amorphous Al2O3 with 7.2 OH per nm², O atom (bonded to O and Al of the surface; accepting an H bond from O) of adsorbed atomic O, coverage 0.90 per nm² by r2SCAN ΔSCF on r2SCAN+rVV10 geometries (remark: not checked against measurements; one small patch, and a learned potential made the glass; the surface is metastable, as it has a lower form; at best metastable, as a reacted form is lower; a bond of the surface opens) → initial-state contribution to the O 1s core-level shift relative to O bonded to 2 H in gas-phase H2O 1.05 eV
InGaZnO4 in the amorphous phase, O atom (neighbours Ga at 1.87 Å (which has 4 O), Ga at 1.96 Å (5 O), Ga at 2.02 Å (6 O), In at 2.21 Å (6 O)), sample 4, generated by quenching, no defect introduced, smeared by 1 eV, energy axis anchored to the peak position measured for ZnO by r2SCAN with half a core hole (remark: not checked against measurements; a learned potential made the glass) → σ_peak (O K-edge absorption, 1st of 3 peaks) 1.03 Mb, O K-edge XANES peak height (absolute cross section, 2nd of 3 peaks) 1.04 Mb, absolute height of the 3rd of 3 oxygen K-edge absorption peaks 0.45 Mb
amorphous In-Ga-Zn-O (In:Ga:Zn = 2:1:3), O atom (bonded to 2 In, 1 Ga and 1 Zn; 2.85 Å from the defect) at an O vacancy holding two H (charge +2; as one H on metal and a hydroxyl; the missing O was bonded to 1 In and 3 Zn; nearest metals Zn at 1.7 Å, Zn at 2.2 Å, Zn at 2.2 Å, In at 2.5 Å and Zn at 3.0 Å) by HSE06 on r2SCAN geometries (remark: such values missed their lab check; a learned potential made the glass) → C_Q (e²qQ/h) of ¹⁷O 1.45 MHz
gas-phase reaction InCl2(O2CH) → InHCl2 + CO2 by transition-state theory on ωB97M(2)//PBE0-D3(BJ) (remark: not checked against measurements) → log10(k∞/s⁻¹) at 200 °C -4.7, log10(k∞/s⁻¹) at 300 °C -1.5, log10(k∞/s⁻¹) at 400 °C 0.8
wurtzite ZnO(10-10) with 4.5 H/nm² adsorbed on the bare surface, A = 1.34 nm² per surface cell by r2SCAN+rVV10 → mean net atomic charge (Bader) before modification, surface Zn that gains 1 added H neighbours 1.24 e, mean QTAIM (Bader) atomic charge of surface Zn in the modified surface, 1 added H attached 1.05 e, d_bb(Zn–O), mean over intact back bonds, before modification, surface Zn bonded to 1 added H 1.888 Å, d_bb(Zn–O), mean over intact back bonds, after modification, surface Zn bonded to 1 added H 2.036 Å
bare (0001) face of ruthenium, p-toluidine adsorbed, surface cell area 1.01 nm², p = 10 Pa by transition-state theory on r2SCAN+rVV10 → log10 of the equilibrium fractional coverage by the intact molecule at 250 °C, ignoring reactions 0.0
amorphous Si3N4 with surface densities of 4.3 NH2 and 4.3 NH per nm², reaction Ru(C6H6)(chd) → Ru(C6H6)* + chd (Ru(C6H6)(chd) = (benzene)(1,3-cyclohexadiene)ruthenium) at a full inhibitor layer of acetylacetone (enol) (bound by Hacac + NH2* → C5H7O2* + NH3; 3.4 per nm²), surface cell area 1.16 nm², p = 10 Pa by transition-state theory on r2SCAN+rVV10 (remark: not checked against measurements; a structure isn't fully relaxed; from a constrained structure, not a true saddle; its edge-sharing tetrahedra may be unusually reactive; one patch of a glass that a learned potential made; other bonds change too; the final products' energy is unknown; the slab has a lower form; with estimated vibrations) → log₁₀ of the net reaction rate per surface site (s⁻¹) at 150 °C, side reactions ignored -80.0, log₁₀ of the net reaction rate per surface site (s⁻¹) at 250 °C, side reactions ignored -64.9, log₁₀ of the net reaction rate per surface site (s⁻¹) at 350 °C, side reactions ignored -54.6
amorphous SiO2 with 4.1 OH per nm², reaction O-H* + O-Mo(NtBu)2(NMe2)* → (O)2Mo(NtBu)2* + HNMe2 (later ligand exchange; following O-H* + Mo(NtBu)2(NMe2)2 → O-Mo(NtBu)2(NMe2)* + HNMe2; the grafted Mo is bonded to one O of the surface), 1.45 nm² cell by rev-vdW-DF2//r2SCAN+rVV10 (remark: not checked against measurements; may be largely strain; one patch of a glass that a learned potential made) → net reaction energy to the desorbed, separated products 0.70 eV, ΔE_r to the adsorbed product state, prior to desorption 0.04 eV, desorption energy E_des (gaseous product) 0.65 eV